Calculated properties

## dissociation step *CH3OH → *CH3 + *OH on the (100) facet of Ir
harmonic transition-state theory on r2SCAN+rVV10//rev-vdW-DF2 results
remark: the same calculation in rev-vdW-DF2 missed its lab check on barriers
log10 of the forward rate constant in s⁻¹ (200 °C): -1.9
log10 of the forward rate constant in s⁻¹ (300 °C): 0.8
log10 of the forward rate constant in s⁻¹ (400 °C): 2.7
log10 of the backward rate constant in s⁻¹ (300 °C, per site at unit coverages): -6.9
log10 of the reaction probability per collision from the gas (300 °C): -7.7